According to DFT (r2SCAN), indium dissolved at low concentration in NiAs-type AuSn (remark: it replaces Sn; with a chemical potential of -0.26 eV for the replaced atom) has a solution energy E_sol (elemental solute reference) of -0.64 eV.

At the r2SCAN+U+rVV10 level, C6H24Ba2N2NiO24 (P-1) shows a saturation magnetization of 0.042 T.

According to r2SCAN+U, Ni2Mn3O8 (110) (C2/m) (O termination above O and Ni, from the bulk band edges) has a conduction band minimum below the vacuum level of 5.02 eV.

According to r2SCAN+rVV10, BiInSe3 (Cmc21) has a monolayer ionization potential of 6.06 eV, a monolayer electron affinity of 4.65 eV, a layer thickness between outermost atomic planes of 7.03 angstrom, a center-to-center distance between adjacent layers in the bulk of 10.00 angstrom and a nearest atom-pair distance across the interlayer gap of 3.71 angstrom.

According to r2SCAN with HSE06 band edges, Ga on the Sr site in Sr2GaTaO6 (I4/m) has an emission linewidth at 300 K for electron capture by the 0 charge state of 0.81 eV.

According to hybrid DFT (HSE06), the (11-2) facet of malayaite (CaSnSiO5) (O termination above O and O, from the bulk band edges) has an E_vac − E_VBM of 9.43 eV.

At the DD-RSH-CAM level, a S vacancy in ordered Sb2Se2.625S0.375 (P-1) (site 2i at 0.12 0.81 0.3) (remark: further charges may be stable) shows a charge-state transition level (+2/0) referenced to the VBM of 0.83 eV and a charge-state transition level (+2/0) under the CBM of 0.60 eV.

At the r2SCAN with HSE06 band edges level, Al on the As site in AlAs shows a PL FWHM (300 K, hole capture, initial charge -1) of 0.30 eV.

According to r2SCAN+rVV10 with HSE06 band edges, interstitial Se in orthorhombic BiSbSe3 (Pnma) (in the growth that favours it most) (remark: further charges may be stable) has an E_form (E_F at midgap) of 1.01 eV.

At the r2SCAN with HSE06 band edges level, B substituting for Si in SiP2O7 (P63/m) (remark: further charges may be stable) shows a zero-phonon line (ZPL) for electron capture at q = 0 of 5.87 eV, a relaxation energy for electron capture in charge state 0 of 1.15 eV, an average phonon energy for electron capture in charge state 0 of 107 meV, a classical nonradiative multiphonon (NMP) barrier for electron capture in charge state 0 of 4.82 eV, a PL peak position for radiative electron capture by the 0 charge state of 4.71 eV and an emission linewidth at 300 K for electron capture by the 0 charge state of 0.84 eV.

According to hybrid DFT (HSE06), migration of the Ag interstitial in GaN (charge state +1) (remark: this method missed its lab check) has a ΔE_m for migration in the (0 0 1) plane of 0.34 eV.

According to hybrid DFT (HSE06), Ca4PtO6 (11-20) (R-3c) (Ca2O2 termination above Ca, from the bulk band edges) has an E_vac − E_VBM of 4.82 eV.